Computed values

fluorinated α-Al2O3(0001) with 10.2 F/nm², reaction Al* + PMe3(g) → Al(PMe3)* at a top Al atom (originally bonded to 3 F and 3 O), for a reconstructed variant of the surface, lateral cell area 1.37 nm²; HSE06-D3(BJ)//r2SCAN+rVV10 (remark: not checked against measurements; a state may be metastable; the starting site has a lower form; the surface has many rebuilt forms, and lower ones may exist); ligand uptake energy (negative = exothermic): -2.25 eV
fluorinated (-111) surface of monoclinic ZrO2 with 18.0 F atoms per nm², reaction Zr* + 4 F* + 4 HBr(g) → Zr vacancy + ZrBr4(g) + 4 HF(g) at a top Zr atom (originally bonded to already come out onto the surface, 6.4 Å from its site, and has 6 F), for a reconstructed variant of the surface, lateral cell area 1.33 nm²; ωB97M-V//r2SCAN+rVV10 (remark: r2SCAN+rVV10 missed its lab check on which materials etch; the surface has many rebuilt forms, and lower ones may exist; the surface is metastable, as it has a lower form); ΔE_rxn per atom removed (overall reaction): 3.38 eV
gaseous IrClBr2, name: dibromochloroiridium; CCSD(T)//ωB97X-D3(BJ) (remark: not checked against measurements; a ground state's spin is unsure); IE_ad: 9.30 eV; electron affinity (adiabatic): 3.44 eV; anion VDE: 3.56 eV
orthorhombic ZnNi2La2 (Immm), relaxed using the r2SCAN functional, a the shortest axis and c the longest; r2SCAN+SOC; ballistic conductance per unit area across the (001) plane: 0.341 ×10¹⁵ S/m²; ballistic conductance per unit area across the (100) plane: 0.548 ×10¹⁵ S/m²; ballistic conductance per unit area across the (010) plane: 0.481 ×10¹⁵ S/m²; ballistic conductance per unit area across the (110) plane: 0.508 ×10¹⁵ S/m²; ballistic conductance per unit area across the (101) plane: 0.514 ×10¹⁵ S/m²; ballistic conductance per unit area across the (011) plane: 0.459 ×10¹⁵ S/m²
pristine (010) facet of Pnma NiSi (smallest lattice constant b), N atom (bonded to 2 C and Si; one of 2 alike) of intact adsorbed SiH(NMe2)3, coverage 0.89 × 10¹⁴ cm⁻²; r2SCAN ΔSCF on r2SCAN+rVV10 geometries (remark: not checked against measurements; the thin slab distorts; the surface is metastable, as it has a lower form; at best metastable, as a reacted form is lower); initial-state part of the N 1s shift (relative to N bonded to 2 C and Si in gaseous SiH(NMe2)3, after adding the adsorbate-free surface's work function): 1.53 eV
Hf-doped Σ5 (310)[001] symmetric tilt grain boundary of bcc Mo, 1 solute atom per 0.78 nm²; DFT-r2SCAN (remark: not checked against measurements); segregation energy to the free surface, referenced to a substitutional solute in bulk Mo, most favourable site on either fracture surface (negative favours segregation): -0.86 eV
wurtzite AlN, substitutional As on the N site, neutral defect, directionally averaged; PBEsol (partly with r2SCAN force constants) + T-matrix and Boltzmann transport (remark: the same calculation in r2SCAN missed its lab check); n_defect for a 10% reduction in κL at 300 K: 2.7e+18 per cm³; n_defect for a 50% reduction in κL at 300 K: 5.1e+19 per cm³
I-adatom-covered hexagonal MoSi2(10-11) (Si-terminated), 1.07 nm² of surface per periodic cell; rev-vdW-DF2 (remark: not checked against measurements; the surface itself rearranges); average formation energy per adsorbate at a coverage of 7.5 nm⁻², relative to gas-phase I2: -1.12 eV; average formation energy per adsorbate at a coverage of 8.4 nm⁻², relative to gas-phase I2: -1.03 eV
hydroxylated α-cristobalite SiO2(101) (4.9 OH/nm², single silanols), etch step (*O)3HfF + HF(g) → (*O)2HfF2···*OH (HF adding across the Hf-O back bond; Hf in place of the reacting Si atom), computational cell spanning 1.63 nm² in the surface plane; r2SCAN+rVV10 (remark: so low a frequency is only rough); ν_imag(TS) (lower bound): 100 cm^-1
metathesis reaction RuCl2(CO)3 + Si2H6 → RuHCl(CO)3 + SiH3SiH2Cl in the gas phase; transition-state theory with Eckart tunneling on PW6B95-D3(BJ)//ωB97X-D3(BJ) (remark: not checked against measurements; overstated, as the saddle lies below the reactants); log10 of the high-pressure-limit rate constant (cm³ molecule⁻¹ s⁻¹) at 100 °C: -9.5; log10 of the high-pressure-limit rate constant (cm³ molecule⁻¹ s⁻¹) at 200 °C: -9.9; log10 of the high-pressure-limit rate constant (cm³ molecule⁻¹ s⁻¹) at 300 °C: -10.7; log10 of the high-pressure-limit rate constant (cm³ molecule⁻¹ s⁻¹) at 400 °C: -11.3
interstitial O in amorphous In-Zn oxide (In:Zn = 5:1), at a site where it rests at charge 0 as a peroxide ion, with O bonded to In at 2.11 Å, In at 2.17 Å, and O bonded to In at 2.12 Å, In at 2.16 Å; DFT-r2SCAN (remark: a learned potential made the glass; not checked against measurements, and a related check on crystals missed; a single hole may be bound too weakly; one site in one model; includes a lasting rearrangement of the glass; a lower form of another sort isn't counted); transition level ε(0/−) measured down from the CBM: -0.16 eV; transition level ε(−/2−) measured down from the CBM: 0.92 eV; transition level ε(0/−) measured from the VBM: 1.19 eV; transition level ε(−/2−) measured from the VBM: 0.11 eV
strontium- and hafnium-codoped wurtzite AlN, with 4.17% and 4.17% of cation sites occupied, respectively, zero external stress, random alloy modelled by one Al44Sr2Hf2N48 SQS; r2SCAN+rVV10; effective coordination number around Al: 4.0; mean bond length around Al: 1.899 Å; effective coordination number around Sr: 4.0; mean bond length around Sr: 2.352 Å; effective coordination number around Hf: 4.0; mean bond length around Hf: 2.040 Å
the reaction SiH2Cl2* → SiH2Cl* + Cl* on Co/Si-terminated CoSi(100) precovered with 20.5 Co per nm², 1.17 nm² cell; harmonic transition-state theory on optB88-vdW//rev-vdW-DF2 (remark: the same calculation in rev-vdW-DF2 missed its lab check on clean surfaces' barriers; an adsorbed state may be short-lived; the saddle is mainly another motion than the bond's breaking; further bonds break past the saddle); log10 of the reverse rate constant in s⁻¹ at 300 °C, per site at unit coverages: -7.3
low-density amorphous structure of InGaZnO4 at 4.75 grams per cubic centimetre, 24 Ga atoms, non-defective cell, melt-quench realization 6; LAK on r2SCAN geometries (remark: such values missed their lab check; a learned potential made the glass); absolute gallium-71 quadrupolar coupling C_Q averaged over all gallium atoms: 17.7 MHz; mean absolute ⁷¹Ga quadrupolar coupling constant C_Q over the 22 sites coordinated by 4 O atoms: 18.0 MHz
antipolar o-HfO2 (011) film (Pbca, freestanding, 8 cation layers thick), indexed with a = 10.0 Å, b = 5.2 Å, c = 5.0 Å, no adsorbates; one-shot HSE06 on r2SCAN+rVV10 orbitals and geometries (remark: this method missed its lab check; the k-mesh can miss a band edge); ionization energy from the bulk VBM averaged over both surfaces: 7.76 eV
isolated neutral Se–Y atom pair, lowest-energy state found, separate α and β spatial orbitals; scalar-relativistic r2SCAN; net number of unpaired electrons at 0.7 Å: 1; net number of unpaired electrons at 0.8 Å: 1; net number of unpaired electrons at 0.9 Å: 1; net number of unpaired electrons at 1 Å: 3; net number of unpaired electrons at 1.1 Å: 3; net number of unpaired electrons at 1.2 Å: 3